Simulation summary

ReSrO3 (#12), (110) facet, film thickness 15.6 Å by DFT-r2SCAN → E_vac − E_VBM 3.49 eV
MnCaF6 (#12), (010) facet, film thickness 8.6 Å by DFT-r2SCAN → E_vac − E_VBM 7.97 eV
TeSe2 (#12), sheet, 2 layers thick by r2SCAN+D3(BJ) → E_vac − E_VBM 5.22 eV
Pb3SeTe2 (#59), (010) facet, film thickness 9.5 Å by DFT-r2SCAN → E_vac − E_VBM 4.68 eV
PtVSSe3 (#8), sheet, layer count 1 by HSE06+D3(BJ) (remark: doubtful: this k-mesh is coarse for a metal) → E_vac − E_VBM 6.03 eV
ZrSHCl (#160), sheet, 2 layers thick by rev-vdW-DF2 (remark: doubtful) → E_vac − E_VBM 6.93 eV
Zn2PbCs2S4 (#12), (010) facet, film thickness 4.0 Å by DFT-PBEsol → E_vac − E_VBM 4.49 eV
PbCa4Te5 (#139), (100) facet, film thickness 6.7 Å by DFT-HSE06 → E_vac − E_VBM 4.35 eV
Zn2MgSe3 (#119), (100) facet, film thickness 8.1 Å by r2SCAN+D3(BJ) → E_vac − E_VBM 6.16 eV
Bi2Pt2HfMg (#122), (110) facet, film thickness 9.1 Å by DFT-HSE06 → E_vac − E_VBM 4.19 eV
hafnium oxide (HfO2) (#12), (001) facet, film thickness 8.1 Å by DFT-HSE06 → E_vac − E_VBM 9.25 eV
magnesium metagermanate ilmenite, (10-11) facet, film thickness 16.4 Å by SCAN → E_vac − E_VBM 6.23 eV
BiSbS2I2 (#31), sheet, 2 layers thick by r2SCAN+D3(BJ) → E_vac − E_VBM 5.88 eV
Sn2Pb3S4Se (#107), (100) facet, film thickness 8.3 Å by HISS+SOC (remark: doubtful: the cells may differ in a second way, such as a distortion that only some of them made, so their differences needn't come from the stated change) → E_vac − E_VBM 4.91 eV
Li2BaSrBi2 (P-3m1), (11-20) surface, 9.9 Å film by BEEF-vdW → E_vac − E_VBM 3.52 eV
Al2InP2As (#119), (100) facet, film thickness 4.0 Å by HISS → E_vac − E_VBM 6.26 eV
PtSnO4 (#12), sheet, 2 layers thick by DFT (LDA) → E_vac − E_VBM 7.71 eV
Li3YAs2 (P-3m1), (11-20) surface, 12.6 Å film by HSEsol → E_vac − E_VBM 4.17 eV
La2AuP2O (C2/m), (110) surface, 4.0 Å film by r2SCAN+D3(BJ) → E_vac − E_VBM 4.20 eV
Al3As2Sb (#186), (10-10) facet, film thickness 7.1 Å by DFT (LDA) → E_vac − E_VBM 4.97 eV
ZnCdSeTe (#9), (010) facet, film thickness 17.2 Å by DFT-r2SCAN → E_vac − E_VBM 5.66 eV
RhKSe2 (#160), (11-20) facet, film thickness 5.7 Å by DFT-HSE06 → E_vac − E_VBM 3.92 eV
zinc germanium nitride (ZnGeN2) (#160), (11-20) facet, film thickness 6.4 Å by DFT-HSE06 → E_vac − E_VBM 6.29 eV
In2STe2 (Imm2), (100) surface, 8.7 Å film by rev-vdW-DF2 → E_vac − E_VBM 5.52 eV
SnPb4STe4 (#8), (010) facet, film thickness 9.1 Å by DFT-r2SCAN → E_vac − E_VBM 4.79 eV
SrPdF6 (R-3m), (11-20) surface, 14.5 Å film by TASK → E_vac − E_VBM 8.76 eV
ordered SrSe0.8Te0.2 (#87), (100) facet, film thickness 14.9 Å by DFT-HSE06 → E_vac − E_VBM 4.92 eV
TlMnCl3 (Pnma), (001) surface, 21.7 Å film by DFT-r2SCAN → E_vac − E_VBM 5.98 eV
wolframite indium niobate, (010) facet, film thickness 11.6 Å by DFT-HSE06 → E_vac − E_VBM 8.02 eV
potassium cuprate(III) (KCuO2), (100) film, thickness of about 9 Å, with substitution of the outermost K by Cs by HISS → E_vac − E_VBM 5.32 eV
ordered WSe1.5Te0.5 (#10), sheet, 2 layers thick by HSE06+D3(BJ) → E_vac − E_VBM 4.85 eV
ordered Cd0.75Hg0.25Te (#156), (11-20) facet, film thickness 11.5 Å by DFT (LDA) → E_vac − E_VBM 5.43 eV